Calculated properties

Calculations on Ge12Sb12Se76 glass (at.%) with HSE06 (remark: a learned potential made the glass) yield a computed gap without tail states of 2.271 eV. With HSE06, we obtain for As9Sb18S73 glass (at.%) (remark: a learned potential made the glass; the network and its density may be an artifact of the potential) a computed gap without tail states of 2.537 eV. Calculations on Si16Sb8Se76 glass (at.%) with r2SCAN+D3 (remark: a learned potential made the glass; the network and its density may be an artifact of the potential) yield a computed gap without tail states of 1.792 eV. With HSE06, we obtain for amorphous Sb21Si5Se74 (remark: a learned potential made the glass; the network and its density may be an artifact of the potential) a computed gap without tail states of 2.163 eV.